When a Hf atom (bonded to 6 O at 1.95 to 2.50 Å and 1 N at 2.31 Å; bonded to the added O; 2.4 Å into the amorphous HfO2 from the electrode's outer plane) at interstitial O (1.9 Å into the amorphous HfO2 from the electrode's outer plane) in a stack of a-HfO2 between two TiN(001) contacts is calculated with DFT-r2SCAN (remark: one small model of the interface; the stack has a lower, rebuilt form; includes a wider rearrangement of the stack; atoms move off their sites), the Bader charge of Hf (ground state) is 2.66 e and the gain of electrons on the atom with a core hole (in the bands within about 1 eV of the Fermi level) is 0.47.
When Bi on the Ga site in alpha-GaN (charge +2, no free-carrier scattering, 1e20 defects/cm³) is calculated with r²SCAN + T-matrix and Boltzmann transport (remark: this method missed its lab check on dopants that give free carriers; the defect's scattering is probably a little low), the lattice thermal conductivity at 300 K (perpendicular to c) is 90.8 W/(m K) and the lattice thermal conductivity at 300 K (along c) is 88.2 W/(m K).
We ran harmonic transition-state theory on RPBE//rev-vdW-DF2 on the Si2Cl6* → 2 SiCl3* step on the Ni/Si-terminated NiSi(111) surface at a precoverage of 6.9 CO per nm² (1.16 nm² cell) (remark: the surface itself rearranges; only an estimate, as no saddle converged; may be too fast, as any rise to the separated fragments isn't counted; the reactant is unbound in this method, so this means little) and found that its log10 of the forward rate constant in s⁻¹ (200 °C) is -31.4, its log10 of the forward rate constant in s⁻¹ (300 °C) is -23.8 and its log10 of the forward rate constant in s⁻¹ (400 °C) is -18.5.
We ran LAK on r²SCAN geometries on an O atom (bonded to 1 Ga and 3 Zn at 1.84 to 2.05 Å) in a-GaZnO (Ga:Zn = 1:5) (defect-free, quenched sample 3) (remark: such values missed their lab check; a learned potential made the glass) and found that its quadrupole coupling C_Q of ¹⁷O is -3.00 MHz.
We ran r²SCAN+rVV10 on a regular Si-Si bond near the interface of SiO2 on Si0.5Ge0.5(001) strained to Si (1.6 Å into the Si0.5Ge0.5 from interface 1, total charge 0, reaction: Si-Si + HCl → Si-Cl + H-Si) (remark: one path at one site in one model; not checked against measurements) and found that its energy of the initial state relative to the neutral site alone and HCl in the gas is 0.21 eV and its energy of the final state relative to the neutral site alone and HCl in the gas is 0.72 eV.
We ran DFT-r2SCAN on a Si dangling bond (backed by three O) near the interface of SiO2 on Si(001) under 1.5% biaxial compression (3.6 Å into the amorphous SiO2 from interface 2, total charge 0, reaction: Si• + H2 → Si-H + H) (remark: one path at one site in one model; the same calculation in HSE06 missed its lab check) and found that its forward barrier is 0.46 eV, its reverse barrier is 0.07 eV and its reaction energy (final less initial state) is 0.38 eV.
When a single Ag adatom on bare InP(110) is calculated with transition-state theory on r²SCAN+rVV10 (remark: this method missed its lab check on barriers), the rate per path of hopping in the second easiest direction (25 °C) is 0.00077 s⁻¹, the rate per path of hopping in the second easiest direction (100 °C) is 0.89 s⁻¹, the rate per path of hopping in the second easiest direction (250 °C) is 2800 s⁻¹ and the rate per path of hopping in the second easiest direction (400 °C) is 240000 s⁻¹.
We ran LAK on r²SCAN geometries on a Zn atom (bonded to 4 O at 1.94 to 2.02 Å) in a-GaZnO (Ga:Zn = 5:1) (defect-free, quenched sample 3) (remark: such values missed their lab check; a learned potential made the glass) and found that its quadrupole coupling C_Q of ⁶⁷Zn is 32.4 MHz.